Simulation summary

| formula | space group | case | method | result |
|---|---|---|---|---|
| wolframite-type ScTaO$_{4}$ | P2/c | point defect $\mathrm{Cr_{Sc}}$, 1 in every 4 substituted | r²SCAN+rVV10 | energy of substitution 4.1 eV |
| cubic NaRaIrH$_{6}$ | F$\bar{4}$3m | point defect $\mathrm{O_{i}}^{×}$, periodic cell with 36 atoms | PBEsol | total spin magnetic moment of the cell 1.999 Bohr magnetons; maximum atom-resolved spin moment 1.049 Bohr magnetons |